Simulation summary

Q: What does DFT-r2SCAN give for SnPbSeTe in P4/mmm (+1.5% uniaxial strain along [001])?
A: The a-axis length is 4.461 Å, the c-axis length is 6.372 Å, the ρ is 6.973 g/cm^3, the mean distance to the closest neighbouring atom is 3.154 Å, the distance from tellurium to the closest atom in its first coordination shell is 3.154 Å and the distance from Te to its farthest first-shell neighbor is 3.186 Å.